the aqueous cleavage of the Si-O bond of SiH2(OSiH3)-OSiH3 (a cluster model of hydrogen silsesquioxane) by water (helped by H3PO4) (explicit solvation by 3 further H2O, 1 mol dm⁻³ etchant, by an associative mechanism) was studied in r²SCAN-D4/SMD//B3LYP-D4 (remark: this method missed its lab check; in ωB97M-V/SMD it lies below a neighboring minimum, so is no barrier from that side), where its Gibbs energy of the second transition state relative to the separated reactants (Si-O breaks and H transfer, 25 °C) equals 61.1 kJ/mol.
oxidation by aqueous peracetic acid (PAA) of the Si-H bond in silicon modeled as a Si(SiH3)(OH)2-H cluster (multistep oxidation in 1 M etchant with 3 extra explicit solvent waters) was studied in PBE0-D3(BJ)/SMD//B3LYP-D4 (remark: this method missed its lab check; in ωB97M-V/SMD it lies below a neighboring minimum, so is no barrier from that side), where its Gibbs energy of the second transition state relative to the separated reactants (H transfer, 25 °C) equals 44.1 kJ/mol.